formula & space group & method & result \\
\hline
Ti2CrRu & P4/mmm & DFT-r2SCAN & interband ε2 (3 eV) 27; interband ε2 (5 eV) 12 \\
EuYb₂SbBr₃ & P4/mmm & r2SCAN+rVV10 & interband ε2 (3 eV) 3.3; interband ε2 (5 eV) 3.8 \\
intermetallic Zr₇Co₂Pt₂ & Imm2 & DFT-r2SCAN & interband ε2 (0.5 eV) 100; interband ε2 (0.75 eV) 60; interband ε2 (1 eV) 44; interband ε2 (1.25 eV) 37; interband ε2 (1.5 eV) 30; interband ε2 (2 eV) 22 \\
intermetallic Ca₂Rh₃CuSn₄ & P4̄m2 & DFT-r2SCAN & interband ε2 (0.5 eV) 95; interband ε2 (0.75 eV) 52; interband ε2 (1 eV) 31; interband ε2 (1.25 eV) 23; interband ε2 (1.5 eV) 14; interband ε2 (2 eV) 9.0 \\
intermetallic PtPb₂ & I4/mcm & DFT-r2SCAN & interband ε2 (0.5 eV) 96; interband ε2 (0.75 eV) 60; interband ε2 (1 eV) 46; interband ε2 (1.25 eV) 41; interband ε2 (1.5 eV) 34; interband ε2 (2 eV) 23 \\
lanthanum copper nitride La₂CuN & Cmcm & DFT-r2SCAN & interband ε2 (3 eV) 9.4; interband ε2 (5 eV) 7.2 \\
TaCu5Zn4 & P4/mmm & DFT-r2SCAN & interband ε2 (0.5 eV) 122; interband ε2 (0.75 eV) 51; interband ε2 (1 eV) 26; interband ε2 (1.25 eV) 14; interband ε2 (1.5 eV) 7.7; interband ε2 (2 eV) 5.0 \\
intermetallic Li₈AuCd₃ & Cm & DFT-r2SCAN & interband ε2 (3 eV) 6.2; interband ε2 (5 eV) 2.5 \\
intermetallic Y₃PdZn₈ & R3m & DFT-r2SCAN & interband ε2 (0.5 eV) 69; interband ε2 (0.75 eV) 63; interband ε2 (1 eV) 48; interband ε2 (1.25 eV) 35; interband ε2 (1.5 eV) 24; interband ε2 (2 eV) 19 \\
intermetallic La₃Ni₄Al₇ & C2/m & DFT-r2SCAN & interband ε2 (0.5 eV) 75; interband ε2 (0.75 eV) 54; interband ε2 (1 eV) 52; interband ε2 (1.25 eV) 44; interband ε2 (1.5 eV) 32; interband ε2 (2 eV) 19 \\
DyRhBi & P-62m & DFT-r2SCAN & interband ε2 (0.5 eV) 25; interband ε2 (0.75 eV) 38; interband ε2 (1 eV) 20; interband ε2 (1.25 eV) 19; interband ε2 (1.5 eV) 20; interband ε2 (2 eV) 13 \\
HfZrMoPd & P4mm & DFT-r2SCAN & interband ε2 (0.5 eV) 64; interband ε2 (0.75 eV) 53; interband ε2 (1 eV) 44; interband ε2 (1.25 eV) 33; interband ε2 (1.5 eV) 25; interband ε2 (2 eV) 23 \\